* Pb2CdSe3 (space group P-3m1), neutral Cd interstitial, 24-atom cell: r²SCAN calculated energy gap between occupied and unoccupied states 0.192 eV
* rhombohedral Ag2PtF6 (space group No. 148), point defect Zn_{Ag}, 1 of 8 replaced: DD-r2SCANH (remark: doubtful: the k-mesh, or the interpolation on it, may be too coarse) calculated energy gap between occupied and unoccupied states 0.617 eV